First-principles data

SiIN(CH3)2 adsorbed on Si-terminated Mo3Si(110) by optB88-vdW//rev-vdW-DF2 (remark: the same calculation in rev-vdW-DF2 missed its lab check) => formation energy relative to CH4(g), NH3(g), SiH4(g), HI(g) and H2(g) -0.93 eV
Al(N(CH3)2)F2* → Al(N(CH3)2)F* + F* on the Al-terminated Al3Ti(110) surface by harmonic transition-state theory on r²SCAN+rVV10//rev-vdW-DF2 (remark: the same calculation in rev-vdW-DF2 missed its lab check on barriers) => log10 of the forward rate constant in s⁻¹ at 200 °C 5.6, log10 of the forward rate constant in s⁻¹ at 300 °C 6.9, log10 of the forward rate constant in s⁻¹ at 400 °C 7.9, 300 °C reverse rate constant per site at unit coverages, log10(k/s⁻¹) 11.3, log10 of the reactive sticking coefficient at 300 °C 0.0
transition state in the aqueous oxidation of the Ge-Ge bond of GeH2(GeH3)-GeH3 (a cluster model of germanium) by H2O2 with F⁻, 3 further explicit waters, etchant at 1 mol/L, its parts already together, one-step oxidation; at this point: 2 Ge-O bonds form, Ge-Ge breaks, O-O breaks and 2 H transfers by B3LYP-D4/C-PCM => interatomic distance r(Ge-Ge) for the bond to the departing group 2.619 Å, imaginary frequency magnitude 542 cm-1, r(Ge–O, forming) 2.346 Å, entering group–reaction centre–leaving group angle 55 deg
gas-phase dissociative ionization e⁻ + SeH(NHMe) → Se(NHMe)⁺ + H + 2 e⁻ by r²SCAN-D4//ωB97X-D3(BJ) (remark: not checked against measurements) => thermochemical threshold at 0 K 10.79 eV
non-crystalline In-Ga oxide of metal composition In:Ga = 3:1, O atom (bonded to 2 In and 2 Ga; 2.63 Å from the defect) at interstitial H (charge -1; as a hydroxyl; nearest metals In at 2.6 Å, In at 2.6 Å, In at 2.7 Å, Ga at 2.8 Å and Ga at 2.9 Å) by r²SCAN (remark: such values missed their lab check; a learned potential made the glass; it may ionize in a larger cell; metals trap two of the electrons, and in HSE06 such forms are almost never as stable as charge +1) => oxygen-17 quadrupolar coupling C_Q -2.74 MHz, electric field gradient asymmetry parameter 0.84
fluorinated monoclinic HfO2(-111), with 18.3 F per nm², N atom (bonded to 2 C and Si, and to Hf of the surface; one of 2 alike) of intact adsorbed SiMe2(NMe2)2, coverage 0.76 per nm² by r²SCAN ΔSCF on r²SCAN+rVV10 geometries (remark: not checked against measurements; the surface is metastable, as it has a lower form; a bond of the surface opens) => N 1s BE shift referenced to N attached to 2 C and one Si in BDMADMS vapor 2.93 eV, initial-state contribution to the N 1s core-level shift relative to N bonded to 2 C and Si in gas-phase SiMe2(NMe2)2 4.09 eV, final-state screening contribution to the N 1s core-level shift vs N bound to 2 C and one Si in gaseous bis(dimethylamino)dimethylsilane -1.16 eV
InGaZnO4 (P2/m), F_i–Al_Ga center, Ga and Zn ordered in rows, charge +2, spin 3/2, about C1 symmetry by HSE06 => net spin magnetization summed over all Al sites -0.01 electrons, net spin magnetization summed over all F sites 0.03 electrons, net spin magnetization summed over all Ga sites -0.04 electrons, net spin magnetization summed over all In sites -0.01 electrons, net spin magnetization summed over all O sites 3.01 electrons, net spin magnetization summed over all Zn sites 0.03 electrons
bare Ru(0001) surface, reaction [C4H11O3P]* + Ru(PhEt)(Et-chd) → [C4H11O3P]Ru(PhEt)* + Et-chd (Ru(PhEt)(Et-chd) = (1-ethyl-1,4-cyclohexadiene)(ethylbenzene)ruthenium) at a full inhibitor layer of butylphosphonic acid (bound by BuPO3H2 → PC4H10O3* + ½ H2; 5.7 per nm²), less one molecule per cell,, 1.57 nm² cell, gas at 10 Pa by transition-state theory on r²SCAN+rVV10 (remark: not checked against measurements; from a constrained structure, not a true saddle; the reference layer relaxed to a lower form; with estimated vibrations) => kB T² d ln k/dT for the reaction from the adsorbed state at 250 °C 4.88 eV, log10(A / s⁻¹) for the reaction from the adsorbed state at 250 °C 15.0, common logarithm of the forward reaction rate coefficient (per second, from the adsorbed state) at 250 °C -32.0, lg of the reactive collision probability at the surface at 250 °C -44.6
model SiOCH: methylated a-SiO2, 2.8 Si-CH3 nm⁻², 1.4 OH nm⁻², reaction O-[C4H12NSi]* + CoCp2 → O-Co(C5H5)* + [C4H12NSi]C5H5 (CoCp2 = bis(cyclopentadienyl)cobalt) at a full inhibitor layer of bis(dimethylamino)dimethylsilane (bound by SiMe2(NMe2)2 + H* → SiC4H12N* + C2H7N; 0.7 per nm²), 1.45 nm² cell, gas at 10 Pa by transition-state theory on r²SCAN+rVV10 (remark: not checked against measurements; from a constrained structure, not a true saddle; one patch of a glass that a learned potential made; the slab may have a lower form; with estimated vibrations) => log10(A / s⁻¹) for the reaction from the adsorbed state at 250 °C 12.1, common logarithm of the forward reaction rate coefficient (per second, from the adsorbed state) at 250 °C -29.5
monoclinic ZrO2 (P2_1/c), H_i–V_O center, charge -2, spin 1/2, on the O site with 4 Zr at a mean 2.21 Å, about C1 symmetry, nucleus: Zr with 6 O at 2.08 to 2.27 Å, 3.44 Å from the atom with the most spin by DD-PBE0 on HSE06 geometries (remark: hardly checked against measurements for such a metal; much of the isotropic part may be the PAW potential's error; the isotropic part is numerically unsure by about 3 MHz; the orbital term is left out, and may be large; the isotropic part lacks core polarization) => isotropic ⁹¹Zr HFCC -21.6 MHz
Al_3/hydroxylated α-Al2O3(0001) with 15.3 μ-OH per nm² by r²SCAN+rVV10 (remark: this method missed its lab check; reactions weren't searched for, so a lower one may exist) => energy of the configuration with broken surface bonds relative to the lowest-energy intact one -1.99 eV
dissociation of adsorbed Ti(CH3)2 into Ti(CH2)(CH3)* and H* on Si-terminated C54 TiSi2(111) by optB88-vdW//rev-vdW-DF2 (remark: this method puts whole depositions too far uphill) => reaction energy at infinite separation of the adsorbed species 0.05 eV
clean AlN(10-10) slab, N atom (bonded to 2 H and C, and to Al of the surface; donating an H bond to N) of intact adsorbed aniline, coverage 1.08 per nm² by HSE06 ΔSCF on r²SCAN+rVV10 geometries (remark: not checked against measurements) => N 1s binding energy shift relative to N bonded to 2 H and C in gas-phase aniline 0.55 eV
gaseous WSCl2⁺, doublet, cation of: dichlorosulfidotungsten by ωB97X-D3(BJ) => energy of zero-point vibrations 0.121 eV
cubic Y2O3 (Ia-3), point defect F_O, charge 0, spin 1/2, about C1 symmetry, nucleus: O with 4 Y at 2.22 to 2.29 Å, 2.22 Å from the atom with the most spin by HSE06 (remark: this charge is never the stable one) => isotropic ¹⁷O hyperfine constant A_iso -12.8 MHz, oxygen-17 anisotropic hyperfine constant b, defined by A∥ = a + 2b -2.89 MHz, e²qQ/h for ¹⁷O -0.96 MHz, asymmetry parameter η 0.76, Voronoi spin population of the atom 0.057 electrons, PAW-sphere s spin population of the atom 0.001 electrons
gas-phase reaction Ru(EtCp)Et(CO)2 → Ru(EtCp)H(CO)2 + C2H4 by PBE0-D3(BJ) (remark: not checked against measurements) => single-step barrier height in enthalpy at 298 K 196.5 kJ mol⁻¹, ΔS‡ (298 K, 1 bar), one step 2 J/(mol K)
atomic F adsorbed on Si(100)-(2×1), with one H on each dimer atom, coverage 0.85 per nm² by rev-vdW-DF2//r²SCAN+rVV10 (remark: not checked against measurements; a bond of the surface opens) => ΔE_ads (negative means binding) -3.86 eV, E_ads (vs. ½ F2) -2.69 eV
chain-C6 adsorbed on Ru/Si-terminated CsCl-type RuSi(110), chain-C6: a chain of bare carbon atoms by rev-vdW-DF2 (remark: this method missed its lab check) => E_f (vs. CH4(g), H2(g)) 11.76 eV
gaseous InMe2(NC4H8)⁺, doublet, cation of: dimethyl(pyrrolidino)indium by ωB97X-D3(BJ) => energy of zero-point vibrations 5.175 eV
tetragonal PbTiO3 (P4mm), Bi on Pb's site by r²SCAN => Q_Bader(Bi), q = +1 1.99 e
Zr4Al3 (P6/mmm), 0.2 at.% excess Al by PBEsol + transition-state theory with r²SCAN vibrations (remark: the same calculation in r2SCAN missed its lab check on diffusion in compounds; leaves out a mechanism that could be faster; a lower path may exist) => Ea(Df.u., ∥ c, 300 °C) for net transport of whole formula units, non-tracer 4.26 eV, log10 Dc of whole formula units (Dc in cm²/s, net transport along c, not tracer) at 100 °C -57.4, log10 Dc of whole formula units (Dc in cm²/s, net transport along c, not tracer) at 300 °C -37.3, log10 Dc of whole formula units (Dc in cm²/s, net transport along c, not tracer) at 400 °C -31.7
self-standing TiO2(010) film of 2 cationic layers derived from the bulk brookite structure, indexed on a 9.2 × 5.4 × 5.1 Å cell, bare by one-shot HSE06 on r²SCAN+rVV10 orbitals and geometries (remark: not checked against measurements; the film left that phase as it relaxed, and what it became depends on the search) => slab energy in excess of the bulk crystal divided by the total area of both surfaces 0.780 J/m²
β-Ga2O3 (C2/m), point defect W_Ga, charge +3, on the Ga site with 6 O at 1.94 to 2.07 Å by r²SCAN (remark: such values missed their lab check, which had only other elements) => initial-state ΔEB(Ga 2p) w.r.t. perfect crystal (avg. of 2 atoms at r = 3.2 Å from defect center, lower-valued of 2 site types at this r) 1.27 eV, initial-state ΔEB(Ga 2p) w.r.t. perfect crystal (avg. of 2 atoms at r = 3.2 Å from defect center, higher-valued of 2 site types at this r) 1.46 eV, initial-state Ga 2p core-level binding energy shift relative to pristine bulk for an atom 3.4 Å from the defect center (3rd highest value among 3 inequivalent site types at that distance) 1.05 eV, initial-state Ga 2p core-level binding energy shift relative to the pristine crystal for an atom 3.4 Å from the defect center (2nd highest value among 3 inequivalent site types at that distance) 1.27 eV, average Ga 2p BE shift vs. the defect-free crystal in the initial-state approximation (2 atoms 3.4 Å from the defect centre, highest-valued of 3 groups at this distance) 1.35 eV
the reaction CH2CHCCH* → CH2CHCC* + H* on Mo/N-terminated β-Mo2N(001) by rev-vdW-DF2 (remark: this method missed its lab check; the program warned about an electronic state) => activation energy (Ea) relative to the adsorbed reactant state 0.42 eV, apparent activation energy relative to the gas-phase reactant -3.23 eV
gaseous ZrF⁻, triplet, anion of: zirconium monofluoride by PBE0-D3(BJ)//ωB97X-D3(BJ) (remark: the singlet is spin-contaminated, so the true gap is probably about twice this) => singlet–triplet splitting ΔEST (singlet minus triplet, no ZPE) 0.25 eV
amorphous In-Ga-Zn-O (In:Ga:Zn = 2:1:3), O atom (bonded to 1 In, 1 Ga and 2 Zn at 1.84 to 2.19 Å) (the lower in coupling of 2 such), defect-free, quenched sample 2 by r²SCAN with semicore states (remark: such values missed their lab check; a learned potential made the glass) => oxygen-17 quadrupolar coupling C_Q -1.46 MHz
CsCl-type RuAl bicrystal with Co-for-Ru substitution at its Σ5 (310)[001] symmetric tilt boundary, 1.18 solute atoms per nm² by PBEsol + Landauer transport (remark: the same calculation in r2SCAN missed its lab check on pure metals' clean boundaries; what a magnetic solute adds depends strongly on the functional; may not be converged) => ΔγGB (specific resistance change from the clean GB) -0.17 fΩ m², ASR (area-specific resistance) 2.07 fΩ m², mean reflection coefficient for electrons 73.1 %, G/A (Landauer) 0.3528 ×10¹⁵ S/m²
BaPb3 (R-3m), r2SCAN structure by PBEsol + Boltzmann transport with a constant mean free path (remark: not checked against measurements) => orbital contribution to the transverse MR ratio (3-axis avg., B·λ = 100 T·nm) 7.5 %, orbital contribution to the transverse MR ratio (3-axis avg., B·λ = 1000 T·nm) 140 %, ordinary (orbital) longitudinal magnetoresistance averaged over three axes at a field–mean-free-path product of 100 T nm 3.8 %, ordinary (orbital) longitudinal magnetoresistance averaged over three axes at a field–mean-free-path product of 1000 T nm 48 %
gas-phase dissociative electron attachment e⁻ + TeMe(NHMe) → TeMe⁻ + NHMe by PBE0-D3(BJ)//ωB97X-D3(BJ) (remark: not checked against measurements) => thermochemical threshold at 0 K 0.26 eV
pair of neutral Kr and Pd atoms in vacuum, lowest electronic state found, relative to the separate atoms by scalar-relativistic MP2 (remark: not checked against measurements) => pair interaction energy at an interatomic distance of 1 Å 187.4 eV, pair interaction energy at an interatomic distance of 1.1 Å 116.4 eV, pair interaction energy at an interatomic distance of 1.2 Å 73.51 eV, pair interaction energy at an interatomic distance of 1.3 Å 46.87 eV, pair interaction energy at an interatomic distance of 1.4 Å 29.92 eV, pair interaction energy at an interatomic distance of 1.5 Å 18.93 eV
Al2Ti (Cmmm), 0.2 at.% excess Al, with the a axis shorter than b by r²SCAN + dilute-defect thermodynamics (remark: this method missed its lab check on diffusion in compounds; uses lower magnetic states in which it wasn't relaxed) => apparent activation energy of b-axis diffusion at 300 °C, Ti vacancy mechanism, formation plus migration 3.11 eV, apparent b-axis diffusion activation energy at 300 °C, Ti antisite–vacancy complex mechanism, formation plus migration 6.38 eV
gas-phase reaction AsCl3 + HF → AsFCl2 + HCl by ωB97M-V//PBE0-D3(BJ) => reaction enthalpy at 298 K -2.0 kJ mol⁻¹, G(products) − G(reactants) at 298 K and 1 bar -5 kJ mol⁻¹, G(products) − G(reactants) at 500 K and 1 bar -7 kJ mol⁻¹, G(products) − G(reactants) at 700 K and 1 bar -9 kJ mol⁻¹